Simulation summary

[DFT (PBEsol)] Fe4Pd3Ni (I4/mmm), biaxial ε_∥ = +0.8%, (001) plane: net moment = 1.63 μB per atom
[DFT (PBE)] MnCoAsP7 (Cc): largest spin moment on one atom = 0.000 μB
[r2SCAN meta-GGA] RuZrNbN2 (R3m), -2% uniaxial strain along [0001]: volume = 12.3 Å³ per atom
[vdW-DF-C09] TaTiPtSe6 (Cm), 2 GPa: density of states within about 0.2 eV of the Fermi level = 0.539 states/eV per atom